r²SCAN+rVV10 gives amorphous C65Si30N5 at 2.981 g/cm³ (remark: a learned potential made the glass) a Young modulus of 340 GPa, a ⟨CN⟩ of 3.71, a mean bond length of 1.748 Å, a per-atom formation energy of 0.348 eV per atom and a pressure (−Tr(σ)/3) of 3.8 GPa.
r²SCAN+rVV10 predicts that melt-quenched amorphous Si₀.₇₂₇C₀.₂₁₆N₀.₀₅₇:H (12 at.% H, 2.331 g/cm3) (remark: a learned potential made the glass) has a Young modulus of 132 GPa, a mean bond length of 2.111 Å, a per-atom formation energy of 0.106 eV per atom and a pressure (−Tr(σ)/3) of -3.0 GPa.
r²SCAN+rVV10 predicts that amorphous B60C40 at 1.830 g/cm³ (remark: a learned potential made the glass) has a Young modulus of 195 GPa, a ⟨CN⟩ of 4.05, a mean bond length of 1.659 Å, a per-atom formation energy of 0.394 eV per atom and a pressure (−Tr(σ)/3) of -6.7 GPa.
r²SCAN+rVV10 gives melt-quenched amorphous C-B (28 at.% B, balance C, 3.122 g/cm3) (remark: a learned potential made the glass) a Young modulus of 654 GPa, a ⟨CN⟩ of 4.06, a mean bond length of 1.567 Å, a per-atom formation energy of 0.529 eV per atom and a pressure (−Tr(σ)/3) of 24 GPa.
r²SCAN+rVV10 gives melt-quenched amorphous SiN₀.₄₄₉ (2.252 g/cm3) (remark: a learned potential made the glass) a Young modulus of 126 GPa, a ⟨CN⟩ of 3.59, a mean bond length of 2.075 Å, a per-atom formation energy of -0.354 eV per atom and a pressure (−Tr(σ)/3) of -5.2 GPa.
r²SCAN+rVV10 gives melt-quenched amorphous SiC₃.₃₄₈ (2.525 g/cm3) (remark: a learned potential made the glass) a Young modulus of 235 GPa, a mean bond length of 1.692 Å, a per-atom formation energy of 0.533 eV per atom and a pressure (−Tr(σ)/3) of -0.33 GPa.
r²SCAN+rVV10 predicts that melt-quenched amorphous B₀.₆₁₁C₀.₃₈₉:H (10 at.% H, 2.735 g/cm3) (remark: a learned potential made the glass) has a Young modulus of 455 GPa, a ⟨CN⟩ of 4.93, a mean bond length of 1.661 Å, a per-atom formation energy of 0.376 eV per atom and a pressure (−Tr(σ)/3) of 22 GPa.
r²SCAN+rVV10 predicts that melt-quenched amorphous C-B-N (32 at.% B and 17 at.% N, balance C, 2.751 g/cm3) (remark: a learned potential made the glass) has a Young modulus of 415 GPa, a ⟨CN⟩ of 3.56, a mean bond length of 1.535 Å, a per-atom formation energy of 0.0733 eV per atom and a pressure (−Tr(σ)/3) of 5.9 GPa.